Relaxed structures from a DFT study of interstitial O near the interface of amorphous Hf0.5Zr0.5O2 on amorphous SiO2

They can include metastable forms and reference structures, such as a clean host or a free molecule. Learned potentials proposed many of the starting structures, and made any amorphous part.

A periodic cell (Hf40O301Si70Zr40, charge +1, net moment 1 μB), relaxed in HSE06:
451
Lattice="11 11 0 -11 11 0 0 0 24.4819" pbc="T T T"
O -3.956 14.629 0.113
O 7.072 14.637 0.131
Hf -2.965 18.338 0.142
Hf -2.966 7.327 0.172
Si -2.962 13.332 0.202
Si 8.067 13.34 0.197
Zr -7.714 10.709 0.259
Zr 3.269 10.704 0.268
O 0.773 8.599 0.481
O 0.811 19.605 0.493
O 1.208 3.258 0.579
O 1.182 14.27 0.586
Hf -6.655 7.56 0.932
Hf 4.338 7.563 0.925
O -3.904 12.19 0.935
O 7.105 12.196 0.903
O -1.631 2.778 1.093
O -1.656 13.772 1.096
Zr -0.395 15.657 1.141
Zr -0.362 4.646 1.167
O -4.741 7.996 1.289
O 6.259 8.005 1.266
Hf -0.198 10.18 1.287
Hf -0.188 21.199 1.262
O -2.269 5.726 1.381
O -9.433 11.214 1.351
O 1.557 11.191 1.391
O -2.281 16.739 1.36
O -1.954 8.655 1.488
Zr 7.358 10.068 1.52
O -1.938 19.664 1.455
Zr -3.648 10.063 1.552
O -7.549 9.237 1.902
O 3.455 9.234 1.883
O -7.004 11.83 1.887
O 3.965 11.83 1.89
O 9.166 11.15 2.024
O -1.842 11.134 2.059
Zr -8.739 13.106 2.099
Zr 2.251 13.112 2.1
O 0.575 5.918 2.406
O 4.234 14.28 2.434
O 0.599 16.93 2.353
O 3.399 6.668 2.482
O -6.776 14.287 2.451
O 3.429 17.666 2.495
Hf 5.715 12.88 2.598
Hf -5.288 12.897 2.674
O -5.085 10.799 2.94
O 5.9 10.783 2.862
O 7.447 13.896 2.939
Hf -3.135 4.873 3.039
O 0.232 9.023 3.023
O -3.566 13.921 2.963
Hf -3.162 15.915 3.044
O 0.258 20.054 2.998
O 0.31 1.689 3.09
O 0.31 12.705 3.103
Hf -1.66 12.908 3.15
Hf -1.653 1.895 3.159
O -1.184 15.152 3.229
O -1.176 4.124 3.262
Hf 1.686 7.578 3.337
Hf 1.676 18.576 3.283
O 1.811 3.644 3.439
O -3.351 9.197 3.43
O 7.69 9.26 3.408
O 1.838 14.672 3.418
O -5.067 5.372 3.491
Zr 3.7 10.441 3.519
Zr -7.252 10.459 3.512
O -5.099 16.444 3.46
Zr 3.885 4.942 3.599
Zr -1.6 8.251 3.606
Zr 3.878 15.917 3.61
Zr -1.583 19.284 3.574
O -8.374 12.045 3.976
O 2.643 12.082 4.003
O -2.731 6.58 4.115
O -2.723 17.634 4.075
Zr 0.332 5.016 4.45
Zr 0.365 16.018 4.392
O -8.204 8.752 4.507
O 2.796 8.767 4.494
O -2.679 11.605 4.466
O 8.381 11.617 4.471
O 5.545 12.634 4.577
O -5.559 12.692 4.644
O -0.035 18.095 4.599
O 2.209 6.006 4.665
O -0.065 7.081 4.672
O 2.215 17.01 4.656
Zr -4.239 10.178 4.937
Zr 6.728 10.268 4.857
Hf 1.198 2.071 5.033
Hf 1.202 13.057 5.064
O -6.236 10.157 5.181
O 4.726 10.226 5.177
O -0.973 2.415 5.336
O -0.986 13.434 5.28
O -3.46 15.439 5.273
O 3.959 3.961 5.366
O -3.411 4.356 5.358
Zr -4.402 6.228 5.428
O 6.236 8.302 5.417
O 3.937 14.885 5.359
Zr -4.41 17.354 5.422
O -4.785 8.21 5.503
O -1.594 19.938 5.546
O 4.578 6.362 5.642
O -1.69 8.929 5.562
O 4.554 17.281 5.571
O -10.606 11.235 5.664
O 0.362 11.255 5.72
O 1.312 3.95 5.876
O 1.307 14.937 5.862
Hf -6.815 8.326 6.04
O -0.859 16.284 6.096
O -0.892 5.248 6.21
Hf 4.228 8.431 6.189
Zr -1.699 11.489 6.223
Hf 4.581 13.155 6.238
Zr 9.334 11.408 6.252
Hf -6.46 13.266 6.327
Zr -2.131 14.732 6.519
Zr -2.103 3.626 6.64
Hf 2.835 5.272 6.63
Zr -1.079 7.265 6.592
O -8.458 12.743 6.622
Hf 2.843 16.202 6.634
Zr -1.041 18.271 6.55
O 7.456 10.653 6.702
O 2.555 12.742 6.659
O -3.572 10.672 6.813
O -3.085 6.623 7.041
O -3.037 17.63 7.03
O -7.915 9.707 7.138
O 2.945 9.802 7.116
Zr -9.842 10.108 7.098
Zr 1.05 10.181 7.244
O 0.57 8.188 7.328
O -2.61 12.915 7.258
O 0.67 19.113 7.291
O 3.186 7.112 7.513
O -6.063 11.633 7.542
O 4.963 11.556 7.471
O 8.538 12.79 7.475
O 5.955 13.895 7.508
O -5.019 13.938 7.642
O 3.29 18.036 7.567
O -5.901 8.807 7.937
O 5.138 8.826 7.942
O 10.269 10.448 7.885
O -0.875 10.661 7.947
O 3.464 3.81 8.002
O 1.268 5.613 8.016
O 1.27 16.549 8.007
O 3.487 14.84 8.06
O 0.124 3.008 8.165
O 0.201 13.914 8.202
Zr 6.791 11.799 8.346
Zr -4.199 12 8.336
O -5.345 5.703 8.483
O 5.668 5.813 8.495
O -2.15 15.289 8.477
Zr 1.959 2.32 8.576
O -2.244 4.267 8.632
Zr 2.046 13.344 8.611
O -9.217 11.229 8.678
O 1.725 11.321 8.823
Hf -7.144 10.607 8.949
Hf 3.859 10.559 8.912
Hf -3.307 6.093 8.997
O -1.276 6.664 9.032
Hf 1.761 7.425 8.996
Hf -3.271 17.076 9.02
Hf 1.746 18.324 9.002
O -1.233 17.609 9.091
Zr -0.14 4.71 9.189
Zr -0.161 15.601 9.212
Hf 5.246 14.793 9.259
Hf -5.816 14.956 9.297
Hf 4.88 7.562 9.437
Hf -6.186 7.412 9.476
O -7.798 8.735 9.545
O 8.188 10.69 9.464
O 3.137 8.773 9.603
O -4.976 10.519 9.645
O -7.39 12.633 9.62
O 3.826 12.691 9.612
O -4.138 7.721 9.774
O 6.961 7.729 9.834
O 0.403 8.952 9.82
O 5.747 10.62 9.751
O -2.539 12.085 9.76
Zr 10.148 10.439 9.881
Zr -0.834 10.752 9.938
O 6.613 13.274 9.878
O 0.451 19.768 9.87
O 3.382 6.261 10.092
O -4.925 13.238 10.165
O -4.018 15.591 10.243
O 3.34 17.235 10.17
O 1.483 3.662 10.345
O -4.115 4.779 10.441
O 0.239 1.135 10.498
O 0.858 6.236 10.526
O 1.47 14.537 10.463
O 0.875 17.061 10.506
Hf -2.955 13.894 10.666
Hf -2.906 3.281 10.781
O -2.006 9.3 10.751
Zr -0.677 7.634 10.948
Zr 7.141 9.578 10.9
O -1.122 14.75 10.913
O -1.144 1.344 10.989
O -1.028 4.023 10.989
Zr -4.018 9.457 11.049
O 0.004 12.004 11.113
O 4.11 14.813 11.086
O -6.909 14.874 11.097
Zr -0.649 18.435 11.061
O -1.775 20.141 11.134
O 5.056 8.524 11.321
O -5.96 8.432 11.352
O -7.114 10.761 11.372
Hf 2.558 5.188 11.534
O 3.669 10.773 11.473
Hf -6.74 12.847 11.556
Hf 2.542 16.102 11.59
Hf 4.02 12.778 11.652
Hf 0.299 2.748 11.877
O -2.188 6.66 11.912
O -2.212 17.445 11.875
Hf 0.241 13.719 12.024
O 7.342 11.019 12.209
Si -6.873 9.434 12.27
Si 4.13 9.453 12.285
O -3.702 10.927 12.28
O -8.611 13.003 12.406
O -2.97 13.412 12.539
O 0.312 7.814 12.617
O 2.3 13.064 12.61
O 7.868 13.583 12.57
O 0.47 18.377 12.669
O 5.458 12.715 12.93
O 7.196 8.203 12.953
O -8.152 8.772 12.997
O -5.456 12.731 13.029
O 0.944 4.351 13.059
O -3.838 8.234 13.06
O 2.919 8.764 13.128
Si 7.016 12.305 13.11
O 3.372 5.956 13.171
Si -3.92 12.251 13.175
O 0.875 15.402 13.192
O 3.411 16.938 13.168
Si -2.745 17.99 13.285
Si -2.706 7.077 13.367
O -5.858 9.797 13.514
O 5.19 9.84 13.486
O 0.24 1.837 13.647
Si -9.215 12.459 13.851
O 0.185 12.938 13.894
O -9.06 10.895 13.984
O 1.784 10.865 14.005
Si 1.694 12.442 14.04
Si 6.145 8.709 14.128
O -3.352 5.883 14.232
Si 0.002 7.606 14.176
Si -4.895 8.726 14.245
O -3.428 16.846 14.192
Si 0.011 18.475 14.2
O -1.591 18.706 14.176
O -1.419 4.191 14.334
O -1.603 7.807 14.308
O 5.305 7.378 14.44
Si -8.806 9.376 14.369
Si 0.166 4.593 14.508
Si 4.269 6.118 14.497
Si 2.223 9.402 14.456
Si 4.268 17.096 14.513
O -5.711 7.38 14.561
O 7.387 11.974 14.647
O -1.457 15.23 14.58
O -3.494 11.945 14.699
Si 0.146 15.583 14.676
O -6.038 15.661 14.733
O 5.036 15.678 14.716
O 0.372 6.161 14.754
O 0.812 19.714 14.839
O 0.903 8.654 14.986
O -8.352 13.179 14.98
O 0.344 17.147 15.031
O 2.69 13.012 15.145
Si -2.649 4.798 15.218
O 7.062 9.391 15.274
Si -2.765 15.868 15.308
O -3.966 9.433 15.369
O -7.778 9.282 15.601
O 3.244 9.468 15.701
O -3.816 3.848 15.837
Si -3.268 10.856 15.848
Si 7.58 10.862 15.783
O 0.628 3.87 15.868
O 3.519 6.422 15.92
O -3.901 14.844 15.875
O 3.415 17.303 15.891
O 0.657 14.823 16.003
Si -5.521 14.896 16.072
Si 5.574 14.958 16.064
O -1.703 10.87 16.312
O -6.172 13.422 16.313
O 4.927 13.5 16.335
O 9.102 10.917 16.354
O -1.904 5.475 16.478
Si -7.724 12.984 16.458
Si 3.419 12.996 16.583
O -2.237 16.749 16.556
O 0.189 1.459 16.9
O -8.038 11.494 16.967
O 0.391 12.37 17.012
Si -7.664 9.939 17.07
O 6.665 11.215 17.06
Si 0.796 2.955 17.184
Si 3.343 9.957 17.231
O -4.006 11.279 17.212
Si 4.294 6.233 17.338
O 3.291 11.554 17.264
Si 0.925 13.904 17.295
O 5.045 15.847 17.33
Si 4.121 17.189 17.347
O -6.081 15.731 17.356
O 2.392 2.907 17.455
O 5.624 7.143 17.506
O -6.156 9.95 17.533
Si 9.92 11.668 17.536
O 2.527 13.952 17.535
Si -0.939 11.597 17.557
O -5.841 7.389 17.662
O 4.762 9.588 17.855
Si -2.164 5.722 18.045
O -8.518 9.064 18.114
O -3.503 6.543 18.191
O 2.31 9.169 18.188
Si -2.075 16.756 18.153
Si 6.136 10.292 18.253
Si -4.824 10.383 18.251
O -1.799 12.744 18.338
O 9.055 12.804 18.331
O 0.052 3.489 18.525
O 3.269 6.652 18.508
O 3.005 17.414 18.497
O -0.939 6.558 18.641
O 7.084 9.03 18.611
O -0.699 17.481 18.58
Si -4.629 7.507 18.72
O -4.068 9.019 18.683
O -0.611 10.503 18.707
O 10.352 10.603 18.678
O 0.213 14.384 18.667
O -2.232 15.263 18.722
O -2.396 4.338 18.834
Si 6.526 7.517 18.791
O -3.22 17.565 18.891
Si -1.41 3.111 19.136
Si 2.572 7.938 19.222
Si -1.297 14.049 19.16
Si 2.619 18.851 19.183
O -5.073 11.242 19.581
O 5.976 11.217 19.55
O 1.17 7.47 19.779
O 1.213 18.668 19.884
Si -0.376 7.188 20.002
Si -0.314 18.221 19.962
O -5.056 7.056 20.219
O 5.755 7.269 20.182
Si -1.116 10.176 20.212
Si 9.89 10.188 20.177
O -7.314 8.296 20.336
O -1.146 19.58 20.269
O -1.119 8.575 20.391
O 3.472 8.423 20.497
O -2.6 10.743 20.486
O 8.427 10.762 20.528
O -1.403 2.877 20.751
Si -4.015 11.456 20.77
Si 6.996 11.454 20.763
O -1.389 13.858 20.776
O -3.84 13.038 20.952
O 7.151 13.039 20.956
O -0.576 6.128 21.219
Si -6.244 7.475 21.239
O -0.541 17.169 21.183
O -0.075 21.851 21.246
Si 4.621 7.575 21.273
O -0.119 10.89 21.279
Si -2.685 2.824 21.745
O 3.92 6.23 21.838
Si -2.681 13.816 21.752
O 3.974 17.196 21.843
O -4.663 10.859 22.109
O 6.313 10.857 22.084
O -3.228 15.279 22.146
O -3.239 4.284 22.15
O -5.567 8.4 22.408
O 5.364 8.421 22.46
O 1.019 7.498 22.642
O 0.993 1.811 22.728
Si -10.565 11.271 22.709
Si 0.408 11.292 22.74
O 0.97 12.829 22.742
Si -0.336 17.568 22.74
O 1.045 18.475 22.666
Si -0.341 6.562 22.763
O -5.811 15.18 22.838
O 2.595 4.056 22.907
O 2.592 15.059 22.919
O 5.191 15.149 22.885
Si 3.864 5.101 23.012
Si 3.874 16.084 23.032
Si -4.87 9.671 23.144
Si 6.104 9.693 23.144
O -9.263 10.227 23.053
O 1.71 10.242 23.066
O -2.438 13.028 23.167
O 8.582 13.042 23.159
Si -4.32 4.577 23.327
O -1.583 7.41 23.291
Si -4.323 15.581 23.308
O -1.573 18.429 23.264
Si 1.955 2.762 23.648
Si 1.598 8.624 23.602
Si 1.625 19.614 23.607
Si 1.934 13.773 23.661
O -4.234 17.11 23.731
O -0.151 5.35 23.83
O -4.244 6.108 23.751
O -0.184 16.338 23.793
O 7.482 9.32 23.927
O 10.438 10.932 23.905
O -0.576 10.953 23.946
O -7.802 8.556 23.978
O 3.169 8.559 23.98
O -3.504 9.309 23.952
O -7.94 12.756 24.283
O 3.026 12.762 24.308
O 3.911 5.883 24.418
O -5.781 10.234 24.369
O 5.208 10.278 24.369
O 3.907 16.883 24.428

A periodic cell (Hf40O301Si70Zr40), relaxed in HSE06:
451
Lattice="11 11 0 -11 11 0 0 0 24.4819" pbc="T T T"
O -3.974 14.708 0.092
O 7.062 14.701 0.099
Hf -2.974 7.358 0.159
Si -3.011 13.398 0.211
Si 8.028 13.393 0.204
Hf -2.971 18.374 0.157
Zr -7.704 10.771 0.263
Zr 3.281 10.774 0.262
O 0.732 8.707 0.459
O 0.769 19.704 0.475
O 1.205 3.288 0.581
O 1.181 14.297 0.573
Hf -6.675 7.612 0.922
Hf 4.325 7.624 0.923
O 7.064 12.273 0.94
O -3.964 12.278 0.957
O -1.667 2.819 1.101
O -1.698 13.826 1.098
Zr -0.363 4.667 1.187
O -4.759 8.004 1.23
O 6.244 8.028 1.244
Zr -0.396 15.682 1.166
Hf -0.211 10.303 1.292
O -9.415 11.276 1.309
O 1.584 11.258 1.324
Hf -0.195 21.307 1.278
O -1.95 8.742 1.396
O -1.95 19.747 1.414
O -2.288 5.863 1.524
Zr -3.703 10.113 1.496
Zr 7.307 10.12 1.505
O -2.298 16.87 1.505
O -7.567 9.285 1.912
O 3.427 9.287 1.914
O -7.005 11.89 1.899
O 3.975 11.9 1.898
O -1.924 11.172 1.998
O 9.101 11.178 2.015
Zr -8.753 13.134 2.109
Zr 2.222 13.13 2.096
O 0.639 5.926 2.348
O 0.651 16.916 2.317
O 3.441 6.726 2.498
O -6.774 14.38 2.52
O 4.23 14.379 2.514
O 3.462 17.708 2.505
Hf -5.309 12.96 2.734
Hf 5.694 12.964 2.687
O -5.106 10.822 2.948
O 5.879 10.825 2.917
O 0.25 1.624 3.039
O 0.229 9.088 2.967
O 0.231 12.591 3.021
O -3.598 14.032 3.011
O 7.422 14.004 3.002
O 0.25 20.107 2.96
Hf -1.699 1.926 3.149
Hf -1.717 12.931 3.123
Hf -3.081 4.976 3.224
O -1.173 15.172 3.238
Hf -3.11 16.007 3.22
O -1.151 4.146 3.264
Hf 1.695 7.651 3.313
O -3.422 9.127 3.3
O 7.602 9.195 3.348
Hf 1.694 18.641 3.285
O 1.69 3.594 3.449
Zr -1.631 8.262 3.441
O 1.66 14.57 3.441
Zr -7.241 10.48 3.541
Zr 3.735 10.489 3.536
Zr -1.611 19.314 3.465
O -5.03 16.537 3.628
Zr 3.991 5.061 3.676
O -5.002 5.462 3.667
Zr 4.003 16.042 3.698
O -8.413 12.046 3.965
O 2.584 12.058 3.974
O -2.606 6.627 4.348
O -2.632 17.691 4.337
Zr 0.386 5.041 4.412
O -2.759 11.617 4.386
O 8.293 11.637 4.437
Zr 0.401 16.024 4.37
O -0.028 7.141 4.518
O -8.227 8.788 4.518
O 2.779 8.807 4.536
O -0.023 18.138 4.481
O 5.425 12.678 4.628
O 2.229 17.01 4.649
O 2.228 6.032 4.653
O -5.646 12.721 4.665
Zr -4.229 10.079 4.891
Zr 6.729 10.191 4.869
Hf 1.165 2.074 5.01
Hf 1.146 13.045 5.018
O -6.213 10.125 5.196
O 4.728 10.213 5.232
O -1.002 13.415 5.234
O -0.99 2.4 5.307
O -1.735 9.072 5.344
O 3.936 3.957 5.377
O 3.879 14.858 5.353
O -3.388 15.47 5.431
O -1.624 20.086 5.388
O -3.325 4.393 5.496
O -4.763 8.132 5.49
O 6.223 8.252 5.522
O 4.531 6.366 5.643
O -10.665 11.246 5.608
O 0.292 11.239 5.646
O 4.528 17.248 5.634
Zr -4.418 6.184 5.743
Zr -4.426 17.304 5.711
O 1.306 3.95 5.868
O 1.284 14.91 5.873
O -0.826 5.31 6.14
Zr -1.777 11.458 6.139
O -0.811 16.322 6.059
Hf -6.781 8.339 6.157
Hf 4.188 8.433 6.218
Zr 9.28 11.421 6.198
Zr -1.123 7.34 6.316
Hf 4.501 13.167 6.336
Zr -1.105 18.327 6.313
Hf -6.511 13.263 6.385
Hf 2.816 5.229 6.64
O -8.529 12.708 6.63
Zr -1.993 14.704 6.598
Hf 2.805 16.161 6.638
Zr -1.946 3.634 6.708
O -3.642 10.692 6.745
O 7.405 10.682 6.704
O 2.449 12.646 6.668
Zr -9.928 10.126 7.039
O -2.915 6.803 7.113
O -2.892 17.771 7.13
O 0.501 8.16 7.19
O -8.036 9.666 7.151
Zr 0.927 10.196 7.184
O -2.633 12.908 7.219
O 0.553 19.104 7.21
O 2.836 9.704 7.326
O 3.225 7.067 7.538
O -6.109 11.593 7.535
O 8.53 12.807 7.47
O 5.924 13.911 7.525
O 3.228 18.005 7.534
O 4.91 11.556 7.574
O -5.074 13.926 7.676
O 10.189 10.443 7.828
O -1.05 10.487 7.812
O -5.868 8.791 7.914
O 3.443 3.755 7.995
O 1.286 5.617 8.028
O 5.124 8.835 7.984
O 3.493 14.726 8.008
O 1.278 16.51 8.045
O 0.116 3.065 8.143
O -5.073 5.756 8.137
O 0.106 13.987 8.186
O -5.127 16.82 8.221
Zr -4.241 12.005 8.311
Zr 6.772 11.836 8.362
O -2.137 15.286 8.536
Zr 1.926 2.241 8.592
Zr 1.929 13.281 8.581
O -2.174 4.297 8.665
O -9.328 11.173 8.67
Hf 1.694 7.502 8.831
O 1.181 11.389 8.784
Hf -7.151 10.461 8.902
Hf 1.682 18.393 8.851
Hf -3.148 6.163 9.027
Hf 3.912 10.408 9.033
Hf -3.166 17.08 9.069
Hf 5.289 14.992 9.197
Zr -0.066 4.728 9.275
O -1.145 6.607 9.255
Hf -5.847 15.051 9.341
Zr -0.116 15.621 9.321
Hf -6.074 7.469 9.354
Hf 4.959 7.459 9.419
O -1.139 17.498 9.353
O 8.178 10.686 9.47
O -7.828 8.561 9.636
O 3.485 12.393 9.627
O -7.44 12.505 9.586
O 3.191 8.543 9.712
O 0.454 8.989 9.704
O -4.969 10.535 9.666
O -2.537 12.134 9.709
O -4.043 7.727 9.806
O 7.01 7.718 9.841
Zr 10.152 10.46 9.83
O 5.767 10.642 9.824
Zr -0.784 10.848 9.815
O 0.426 19.804 9.804
O 6.6 13.349 9.856
O 3.884 5.838 10.033
O 3.91 16.808 9.96
O -4.943 13.271 10.154
O -4.058 15.656 10.266
O 0.182 1.192 10.435
O 1.498 3.656 10.361
O -4.106 4.867 10.392
O 1.133 6.341 10.523
O 1.476 14.567 10.47
O 1.192 17.201 10.52
Hf -2.968 13.919 10.644
O -1.903 9.351 10.72
Hf -2.921 3.326 10.79
Zr 7.199 9.557 10.929
O -1.183 1.379 10.977
O -1.016 4.025 11.044
Zr -0.559 7.731 10.975
Zr -3.939 9.471 11.021
O 4.188 14.573 10.986
O -1.117 14.761 10.977
O -0.072 12.044 11.137
Zr -0.521 18.48 11.14
O -1.715 20.154 11.143
O -6.92 14.704 11.164
O -5.892 8.396 11.303
O 5.132 8.427 11.323
O -7.168 10.652 11.325
O 3.649 10.595 11.436
Hf 2.787 16.057 11.383
Hf 2.679 5.139 11.5
Hf -6.727 12.718 11.504
Hf 3.987 12.628 11.603
Hf 0.312 2.726 11.902
O -2.046 6.705 11.952
O -2.088 17.479 11.957
Hf 0.251 13.728 12.095
Si -6.846 9.35 12.223
O 7.412 11.004 12.23
Si 4.171 9.322 12.282
O -3.627 10.921 12.277
O -8.624 12.893 12.374
O -3.016 13.437 12.518
O 2.316 13.023 12.603
O 7.797 13.603 12.564
O 0.39 7.905 12.662
O 0.511 18.353 12.787
O 5.427 12.596 12.892
O -3.757 8.249 13.046
O 7.27 8.194 12.99
O -8.091 8.684 13.017
O -5.47 12.636 13.009
O 3.512 16.872 13.037
O 1.003 4.308 13.075
O 3.44 5.932 13.144
Si 6.999 12.286 13.101
O 2.991 8.646 13.176
Si -3.913 12.239 13.156
O 0.788 15.316 13.336
Si -2.615 7.114 13.384
O -5.821 9.77 13.446
Si -2.664 17.993 13.353
O 5.231 9.787 13.453
O 0.24 1.772 13.642
Si -9.214 12.375 13.825
O 0.204 12.789 13.902
O -9.075 10.808 13.976
O 1.963 10.819 14.001
Si 1.734 12.385 14.039
Si 6.188 8.684 14.136
O -3.276 5.914 14.236
Si 0.064 7.637 14.208
Si -4.858 8.718 14.197
O -3.379 16.833 14.22
O -1.376 4.189 14.328
Si 0.049 18.434 14.317
O -1.548 18.72 14.288
O 5.36 7.345 14.445
O -1.538 7.846 14.358
Si -8.738 9.308 14.381
Si 4.323 17.069 14.412
Si 0.212 4.593 14.5
Si 4.303 6.101 14.492
O -5.662 7.353 14.476
Si 2.321 9.345 14.484
O 5.092 15.656 14.647
O 0.418 6.165 14.726
O -3.481 11.956 14.687
O 7.353 11.981 14.654
O -1.491 15.153 14.746
Si 0.107 15.532 14.798
O -6.035 15.637 14.752
O 0.922 19.63 14.949
O 0.981 8.652 15.046
O -8.367 13.12 14.957
Si -2.599 4.807 15.213
O 2.684 13.022 15.153
O 0.306 17.097 15.158
O 7.064 9.392 15.294
O -3.974 9.436 15.352
Si -2.794 15.863 15.385
O -7.666 9.287 15.585
O 3.35 9.4 15.722
O -3.778 3.861 15.818
Si -3.283 10.863 15.835
Si 7.562 10.871 15.79
O 3.448 17.294 15.779
O 0.652 3.884 15.874
O 3.539 6.429 15.905
O -3.935 14.848 15.95
Si 5.607 14.96 16.015
O 0.647 14.768 16.11
Si -5.554 14.879 16.105
O -1.728 10.871 16.335
O -6.197 13.399 16.318
O 4.955 13.508 16.297
O 9.082 10.939 16.361
Si -7.749 12.954 16.44
O -1.856 5.46 16.489
Si 3.455 12.987 16.566
O -2.314 16.793 16.618
O 0.168 1.472 16.9
O -8.073 11.47 16.954
Si -7.671 9.926 17.066
O 6.643 11.2 17.074
O 0.417 12.304 17.078
Si 0.791 2.958 17.183
Si 3.391 9.935 17.236
O -4.06 11.288 17.178
O 3.379 11.529 17.216
Si 4.288 6.236 17.338
O 5.056 15.862 17.26
Si 4.133 17.203 17.252
O 2.385 2.884 17.446
Si 0.96 13.833 17.37
O -6.145 15.712 17.377
O 5.648 7.099 17.52
Si 9.901 11.686 17.542
O -5.834 7.403 17.587
Si -0.948 11.568 17.585
O 2.567 13.89 17.573
O -6.211 9.954 17.652
O 4.774 9.541 17.925
Si -2.161 5.731 18.044
O -8.584 9.033 18.047
O -3.515 6.538 18.136
O 2.302 9.201 18.174
Si -2.092 16.756 18.204
Si 6.156 10.26 18.272
Si -4.83 10.394 18.256
O 9.04 12.824 18.339
O -1.786 12.725 18.375
O 3.007 17.414 18.395
O 0.05 3.498 18.526
O 3.263 6.693 18.494
O -4.053 9.025 18.64
O 7.12 9 18.598
O -0.723 17.508 18.602
O -0.966 6.591 18.665
Si -4.633 7.517 18.663
O -0.66 10.454 18.725
O 10.328 10.623 18.687
O -2.171 15.246 18.731
Si 6.531 7.499 18.813
O 0.268 14.304 18.756
O -2.393 4.358 18.851
O -3.244 17.514 18.992
Si -1.411 3.125 19.145
Si 2.609 18.83 19.117
Si 2.559 7.973 19.212
Si -1.264 14.023 19.201
O 5.991 11.182 19.57
O -5.048 11.255 19.584
O 1.158 7.497 19.763
O 1.24 18.609 19.876
Si -0.38 7.203 20.024
Si -0.302 18.228 19.982
O -5.062 7.075 20.167
O 5.728 7.323 20.195
O -7.311 8.305 20.244
Si -1.133 10.175 20.248
Si 9.895 10.213 20.196
O -1.094 19.607 20.298
O 3.442 8.472 20.492
O -1.119 8.579 20.456
O -2.615 10.734 20.546
O 8.419 10.742 20.569
O -1.4 2.882 20.758
Si -4.02 11.48 20.79
Si 6.996 11.457 20.784
O -1.383 13.855 20.815
O 7.159 13.044 20.936
O -3.839 13.064 20.94
O -0.544 6.134 21.235
Si -6.253 7.507 21.18
O -0.542 17.189 21.21
O -0.079 21.915 21.245
Si 4.59 7.632 21.276
O -0.12 10.933 21.267
Si -2.692 2.836 21.742
O 3.883 6.29 21.835
Si -2.695 13.84 21.763
O 3.96 17.24 21.8
O -3.25 4.301 22.107
O -4.712 10.923 22.125
O 6.288 10.909 22.116
O -3.238 15.312 22.119
O -5.602 8.456 22.344
O 5.327 8.479 22.466
O 1.003 1.875 22.714
O 1.027 7.527 22.667
Si -10.563 11.338 22.708
Si 0.42 11.354 22.722
O 0.993 12.886 22.708
O 1.035 18.52 22.683
Si -0.336 6.592 22.778
O -5.82 15.25 22.808
O 5.182 15.203 22.849
Si -0.348 17.614 22.763
O 2.586 4.119 22.917
O 2.584 15.12 22.909
Si 3.854 5.162 23.009
O -9.267 10.289 23.033
O 1.715 10.299 23.034
Si 3.869 16.142 23.003
Si -4.892 9.695 23.12
Si 6.096 9.726 23.16
O -2.488 13.059 23.183
O 8.546 13.068 23.167
Si -4.323 4.619 23.285
O -1.585 7.44 23.279
Si -4.329 15.639 23.278
O -1.585 18.48 23.27
Si 1.962 2.811 23.648
Si 1.579 8.695 23.601
Si 1.947 13.822 23.645
Si 1.602 19.686 23.605
O -4.22 6.151 23.684
O -4.215 17.168 23.689
O -0.225 16.386 23.823
O -0.185 5.379 23.851
O -3.518 9.325 23.899
O 7.479 9.351 23.917
O 10.44 11.025 23.909
O -0.565 11.052 23.933
O -7.824 8.624 23.98
O 3.15 8.634 23.996
O -7.918 12.808 24.261
O 3.057 12.817 24.272
O 3.917 5.947 24.413
O -5.764 10.239 24.391
O 5.238 10.294 24.425
O 3.91 16.95 24.392
